Calculated properties

formula  space group  system  functional  remark  maximum on-site orbital magnetic moment (absolute value) [Bohr magnetons]
RbSmSe2  R-3m  -  r2SCAN+SOC  doubtful: the cells may be in different spin or electronic states, so their differences needn't come from the stated change  1.071
WMo2Cr  F-43m  -  PBEsol+SOC  -  0.004
Na2BeGeSe4  I-4  neutral Se-on-Na antisite (site 2 of 2), 32-atom cell  PBEsol+SOC  -  0.039
MgCN2  R-3m  Y_Mg center, 1 in 16  HSE06+SOC  -  0.000
Ca2TiO4  Fddd  neutral V_Ti center, 28-atom cell  PBEsol+SOC  -  0.003